DFT results

We ran r²SCAN+rVV10+SOC on a (010)-oriented surface of monoclinic Pb4Cd2S3Se3 (space group #12) (thickness t = 18.5 Å) (remark: doubtful: it includes the strain energy of another functional's geometry) and found that its specific surface energy is 0.52 J m⁻².
We ran r²SCAN on the (010) surface of BaZn2Al5 (space group Immm) (11.0 Å film) and found that its specific surface energy is 0.88 J m⁻².
We ran r²SCAN on a (010)-oriented surface of orthorhombic LuSeO3Cl (space group #62) (thickness t = 3.4 Å) and found that its specific surface energy is 0.53 J m⁻².
We ran WC on a (100)-oriented surface of tetragonal LaYBC2 (space group #107) (thickness t = 9.4 Å) (remark: doubtful: it includes the strain energy of another functional's geometry) and found that its specific surface energy is 1.72 J m⁻².
We ran r²SCAN on a (110)-oriented surface of orthorhombic V3Mo (space group #63) (thickness t = 4.9 Å) and found that its specific surface energy is 2.96 J m⁻².
When a (100)-oriented surface of tetragonal LaPd2Ga2 (space group #129) (thickness t = 4.4 Å) is calculated with PET-OMAD-S (machine-learned potential), the specific surface energy is 1.01 J m⁻².
We ran r²SCAN+rVV10 on the (11-20) surface of Cd2ZnSe3 (space group P3m1) (10.5 Å film) and found that its specific surface energy is 0.45 J m⁻².
We ran r²SCAN on a (100)-oriented surface of tetragonal SrCaSb (space group #139) (thickness t = 12.1 Å) and found that its specific surface energy is 0.74 J m⁻².
When the (110) surface of Sc3BC3 (space group P4/mmm) (9.3 Å film) is calculated with HSE06 (remark: doubtful: it includes the strain energy of another functional's geometry), the specific surface energy is 1.20 J m⁻².
We ran r²SCAN+rVV10 on a (10-10)-oriented surface of trigonal Pb2CdSTe2 (space group #164) (thickness t = 11.3 Å) and found that its specific surface energy is 0.52 J m⁻².
We ran LDA on a (100)-oriented surface of tetragonal CaZn2Si2 (space group #139) (thickness t = 6.3 Å) (remark: doubtful: it includes the strain energy of another functional's geometry) and found that its specific surface energy is 1.09 J m⁻².
When a (100)-oriented surface of tetragonal Rb2NiCl5 (space group #107) (thickness t = 17.6 Å) is calculated with LDA (remark: doubtful: it includes the strain energy of another functional's geometry), the specific surface energy is 0.20 J m⁻².
When a (0001)-oriented surface of hexagonal Au2Sn3 (space group #194) (thickness t = 13.1 Å) is calculated with HSE06 (remark: doubtful: it includes the strain energy of another functional's geometry), the specific surface energy is 0.57 J m⁻².
We ran MACE-MPA-0 (machine-learned potential) on a (110)-oriented surface of tetragonal IrCo4Al5 (space group #123) (thickness t = 8.1 Å) and found that its specific surface energy is 2.04 J m⁻².
We ran GGA-PBEsol on a (100)-oriented surface of monoclinic Nb5In2 (space group #12) (thickness t = 5.0 Å) and found that its specific surface energy is 2.07 J m⁻².
We ran r²SCAN on a (10-10)-oriented surface of trigonal CaMg2S3 (space group #164) (thickness t = 9.8 Å) and found that its specific surface energy is 1.38 J m⁻².
We ran WC on a (10-10)-oriented surface of hexagonal ScAu5 (space group #189) (thickness t = 4.3 Å) (remark: doubtful: it includes the strain energy of another functional's geometry) and found that its specific surface energy is 1.54 J m⁻².
When a (010)-oriented surface of monoclinic ordered CdS0.75Se0.25 (space group #12) (thickness t = 9.6 Å) is calculated with r²SCAN, the specific surface energy is 0.76 J m⁻².
When a (0001)-oriented surface of hexagonal americium(III) chloride (space group #176) (thickness t = 8.2 Å) is calculated with r²SCAN+SOC (remark: doubtful: it includes the strain energy of another functional's geometry), the specific surface energy is 0.27 J m⁻².
When a (010)-oriented surface of monoclinic scandium aluminate (space group #11) (thickness t = 9.7 Å) is calculated with rigid-ion Morse (force field), the specific surface energy is 1.92 J m⁻².
We ran HSE12s on the (001) surface of Ag4Al3 (space group C2/m) (13.0 Å film) (remark: doubtful: it includes the strain energy of another functional's geometry) and found that its specific surface energy is 0.82 J m⁻².
We ran LDA on the (100) surface of Y2ScGe2 (space group P4/mbm) (3.6 Å film) (remark: doubtful: it includes the strain energy of another functional's geometry) and found that its specific surface energy is 1.76 J m⁻².
We ran r²SCAN on a (110)-oriented surface of tetragonal Hf2TaIr (space group #123) (thickness t = 4.6 Å) and found that its specific surface energy is 1.89 J m⁻².
When the (100) surface of BaIr2In5 (space group Immm) (8.7 Å film) is calculated with r²SCAN, the specific surface energy is 0.93 J m⁻².
We ran GGA-PBEsol on a (11-20)-oriented surface of trigonal Sc2HfIr2 (space group #164) (thickness t = 4.5 Å) and found that its specific surface energy is 1.73 J m⁻².
When a (100)-oriented surface of marcasite-type osmium ditelluride (thickness t = 15.8 Å) is calculated with PET-MAD-S 1.6 (machine-learned potential), the specific surface energy is 1.60 J m⁻².
We ran HSE06 on a (110)-oriented surface of tetragonal V2Ir3Al (space group #123) (thickness t = 5.9 Å) (remark: doubtful: it includes the strain energy of another functional's geometry) and found that its specific surface energy is 2.99 J m⁻².
When a (100)-oriented surface of tetragonal Sr2NiH5 (space group #107) (thickness t = 7.8 Å) is calculated with HSE06 (remark: doubtful: it includes the strain energy of another functional's geometry), the specific surface energy is 0.69 J m⁻².
When a (001)-oriented surface of orthorhombic Ta5NbMo6 (space group #71) (thickness t = 6.8 Å) is calculated with r²SCAN+SOC (remark: doubtful: it includes the strain energy of another functional's geometry), the specific surface energy is 3.02 J m⁻².
When a (10-10)-oriented surface of rhombohedral BaRh2In (space group #166) (thickness t = 4.0 Å) is calculated with LDA, the specific surface energy is 1.26 J m⁻².
We ran HSE06 on a (010)-oriented surface of monoclinic Nb2Te3 (space group #12) (thickness t = 7.3 Å) (remark: doubtful: it includes the strain energy of another functional's geometry) and found that its specific surface energy is 0.74 J m⁻².
We ran GGA-PBEsol on a (11-20)-oriented surface of hexagonal Cr2MoVN4 (space group #187) (thickness t = 5.5 Å) and found that its specific surface energy is 2.75 J m⁻².